Simulation summary

PtCoTeO6 (P42nm) / r²SCAN+U / mean Bader basin volume V_Bader of Co 8.5 Å^3 / mean Bader basin volume V_Bader of Pt 12.5 Å^3 / mean Bader basin volume V_Bader of Te 9.1 Å^3 / mean Bader basin volume V_Bader of O 11.4 Å^3
(NH4)2Zn2P6O18·8H2O (P-1) / r²SCAN+rVV10 / mean Bader basin volume V_Bader of N 15.9 Å^3 / mean Bader basin volume V_Bader of H 2.0 Å^3 / mean Bader basin volume V_Bader of Zn 8.7 Å^3 / mean Bader basin volume V_Bader of P 2.9 Å^3 / mean Bader basin volume V_Bader of O 16.5 Å^3
Mn2Fe3SbP6O24 (R3) / r²SCAN+U / mean Bader basin volume V_Bader of Mn 11.7 Å^3 / mean Bader basin volume V_Bader of Fe 7.5 Å^3 / mean Bader basin volume V_Bader of Sb 8.7 Å^3 / mean Bader basin volume V_Bader of P 2.8 Å^3 / mean Bader basin volume V_Bader of O 15.5 Å^3
pyrite-type copper disulfide / r²SCAN+rVV10 / mean Bader basin volume V_Bader of Cu 10.9 Å^3 / mean Bader basin volume V_Bader of S 18.4 Å^3
Ti3C2Sb (P63/mmc) / r2SCAN / mean Bader basin volume V_Bader of Ti 9.0 Å^3 / mean Bader basin volume V_Bader of C 13.5 Å^3 / mean Bader basin volume V_Bader of Sb 25.4 Å^3
Sr6AuZn (I4/mmm) / r2SCAN / mean Bader basin volume V_Bader of Sr 38.9 Å^3 / mean Bader basin volume V_Bader of Au 47.9 Å^3 / mean Bader basin volume V_Bader of Zn 46.3 Å^3
K3OAt (Pm-3m) / r²SCAN+rVV10 / mean Bader basin volume V_Bader of K 22.0 Å^3 / mean Bader basin volume V_Bader of O 22.4 Å^3 / mean Bader basin volume V_Bader of At 60.7 Å^3
Sc3Ru3Ge2P (P-62m) / r2SCAN / mean Bader basin volume V_Bader of Sc 10.2 Å^3 / mean Bader basin volume V_Bader of Ru 18.7 Å^3 / mean Bader basin volume V_Bader of Ge 20.5 Å^3 / mean Bader basin volume V_Bader of P 13.6 Å^3
ytterbium dihydride (YbH2) (Pnma) / r2SCAN / mean Bader basin volume V_Bader of Yb 15.6 Å^3 / mean Bader basin volume V_Bader of H 8.6 Å^3
Ca2AgAu4Al3 (P-4m2) / r2SCAN / mean Bader basin volume V_Bader of Ca 14.5 Å^3 / mean Bader basin volume V_Bader of Ag 20.9 Å^3 / mean Bader basin volume V_Bader of Au 31.6 Å^3 / mean Bader basin volume V_Bader of Al 10.0 Å^3
Bi4Rh3Ca2 (Fmmm) / r2SCAN / mean Bader basin volume V_Bader of Ca 15.4 Å^3 / mean Bader basin volume V_Bader of Rh 21.6 Å^3 / mean Bader basin volume V_Bader of Bi 31.2 Å^3
CuPtYGe2 (I-4m2) / r2SCAN / mean Bader basin volume V_Bader of Y 15.7 Å^3 / mean Bader basin volume V_Bader of Pt 22.4 Å^3 / mean Bader basin volume V_Bader of Cu 13.5 Å^3 / mean Bader basin volume V_Bader of Ge 18.1 Å^3
GaNi6As (P4/mmm) / r2SCAN / mean Bader basin volume V_Bader of Ni 10.7 Å^3 / mean Bader basin volume V_Bader of Ga 10.9 Å^3 / mean Bader basin volume V_Bader of As 13.7 Å^3
Sr2Ga5Sn (Cmcm) / r2SCAN / mean Bader basin volume V_Bader of Sr 19.9 Å^3 / mean Bader basin volume V_Bader of Ga 23.2 Å^3 / mean Bader basin volume V_Bader of Sn 35.7 Å^3
Cu2PdSr2 (C2/m) / r2SCAN / mean Bader basin volume V_Bader of Sr 21.1 Å^3 / mean Bader basin volume V_Bader of Pd 29.4 Å^3 / mean Bader basin volume V_Bader of Cu 26.1 Å^3
PdHf6Ge2 (P-62m) / r2SCAN / mean Bader basin volume V_Bader of Hf 17.3 Å^3 / mean Bader basin volume V_Bader of Pd 23.8 Å^3 / mean Bader basin volume V_Bader of Ge 24.3 Å^3